vdW-DF run on In2Ga2AlPAs4 (space group Cm) finished: electron band mass = 0.05 m_e
GGA-PBE run on S5 Se1 W3 (space group Cm), isolated sheet, 2 layers finished: electron band mass = 0.31 m_e
r²SCAN run on Cs2Pb2Br5Cl (space group I4/mmm) finished: electron band mass = 0.23 m_e
r2SCAN+D3(BJ) run on S8 Sn3 Zr1 (space group C2/m) finished: electron band mass = 0.51 m_e
GGA-PBEsol run on CdSn2Cl6 (space group P-31m) finished: electron band mass = 0.37 m_e
LDA run on Cs2SiCl2F4 (space group I4/mmm) finished: electron band mass = 0.48 m_e
PBE+D3(BJ) run on La2 O1 S2 (space group P21/c) finished: electron band mass = 1.23 m_e
GGA-PBE run on ordered AlP0.25Sb0.25As0.5 (space group Cm) (remark: doubtful) finished: electron band mass = 0.34 m_e